Simulation summary

r2SCAN+SOC gives Li substituting for Ir in Mo3Ir (Pm-3n) (1 in 8) (remark: doubtful: it includes the strain energy of another functional's geometry) a substitution energy of 1.62 eV.

r²SCAN gives an Au dopant on a Pd site (next to 2 In and 10 Pd) in Pd₅In (R32) (1 in 20) a substitution energy of -0.04 eV.

HSE06 gives a Hf dopant on a Ti site (site 2 of 3) in Ti₅Al₂N₃ (R3̄m) (1 in 20) a substitution energy of 0.57 eV.

HSE06 predicts that W substituting for Bi (9-fold site) in Ba7Bi3O2 (I4/mmm) (1 in 6) (remark: doubtful: it includes the strain energy of another functional's geometry) has a substitution energy of 8.09 eV.

MACE-MPA-0 (machine-learned potential) gives a Pt dopant on an Ir site in Hf₂TaIr (P4/mmm) (1 in 8) a substitution energy of -0.31 eV.

rVV10 predicts that a Se dopant on a S site (site 1 of 4) in WSnS₂Te₂ (P1) (1 in 8) has a substitution energy of 0.45 eV.

MS-B86bl gives a Pb dopant on a Zn site in β-zinc molybdenum oxide (1 in 8) (remark: doubtful: it includes the strain energy of another functional's geometry) a substitution energy of 1.16 eV.

BEEF-vdW gives Cu substituting for Pt in PtGaGe (F-43m) (1 in 8) a substitution energy of 1.40 eV.

PBEsol gives a Ni dopant on a Pd site in Pd₂Cu₃ (C2/m) (1 in 12) a substitution energy of 0.40 eV.

r²SCAN predicts that a Bi dopant on a Sb site in Hf₆InSb (Pm3̄) (1 in 4) has a substitution energy of 0.88 eV.

SevenNet-0 (machine-learned potential) predicts that Fe substituting for Pt (next to 2 In and 10 Pt) in Pt5In (P-62m) (1 in 30) has a substitution energy of -0.11 eV.

optB88-vdW predicts that a Sc dopant on a Zr site (site 1 of 2) in Zr₃Ta₄C₇ (C2/m) (1 in 9) (remark: doubtful: it includes the strain energy of another functional's geometry) has a substitution energy of -0.07 eV.

optB86b-vdW predicts that a Ni dopant on a Zn site (site 2 of 3) in Y₆Zn₅Sn (C2/m) (1 in 10) (remark: doubtful: it includes the strain energy of another functional's geometry) has a substitution energy of 0.08 eV.

SevenNet-0 (machine-learned potential) gives a Sn dopant on an In site in InGaAl₂Sb₄ (P4̄2m) (1 in 6) a substitution energy of 0.11 eV.

r²SCAN gives a Re dopant on a Mn site in phi-Mn₃Al₁₀ (1 in 6) a substitution energy of -0.17 eV.

r²SCAN predicts that a Zr dopant on a Bi site in a sheet of MgBi₂Te₄ (1 in 8) has a substitution energy of -1.29 eV.

PBEsol gives Pd substituting for Sn in Ti2Sn (P63/mmc) (1 in 12) a substitution energy of 0.52 eV.

PBEsol gives a Lu dopant on a Sc site in Sc₂PdAu (P4/mmm) (1 in 16) a substitution energy of 0.01 eV.

PBEsol gives Cd substituting for Ag (3-fold site) in Ag4TeO4S (P213) (1 in 16) a substitution energy of -0.45 eV.

PBEsol predicts that a Se dopant on a Te site in V₃Te (Pm3̄n) (1 in 8) has a substitution energy of -0.34 eV.

PET-OMat-S (machine-learned potential) predicts that Hf substituting for Zr in ScZrRuFe (F-43m) (1 in 8) has a substitution energy of -0.22 eV.

r2SCAN+rVV10 gives a Fe dopant on a Cr site in Ta₃Mo₄Cr (P4/mmm) (1 in 4) a substitution energy of 0.25 eV.

PBEsol predicts that Cu substituting for Fe in Mn3FeP2 (Pm) (1 in 4) (remark: doubtful: it relaxed to a cell whose proportions differ from the given one's by over 8%) has a substitution energy of 1.46 eV.

r2SCAN+rVV10 predicts that a Sc dopant on a Co site in inverse Heusler Fe₂CoGe (1 in 8) has a substitution energy of 0.48 eV.